{"compound": "amorphous Si3N4 with 4.3 NH2 and 4.3 NH per nm²", "system": "surface N atom (bonded to 2 H and Si, and to Si of the adsorbate; 0.9 Å below the adsorbate-free surface's top heavy atom) beside intact adsorbed SiF4, coverage 0.86 per nm²", "method": "PBEsol ΔSCF on r2SCAN+rVV10 geometries", "remark": "its lab check passed, but had no case like this; one small patch, and a learned potential made the glass; the surface is metastable, as it has a lower form; at best metastable, as a reacted form is lower", "nitrogen 1s ionisation energy referred to the adsorbate-free surface's vacuum level after calibration against a single measured line [eV]": 403.64, "N 1s core-level shift with respect to the substrate line [eV]": 2.47}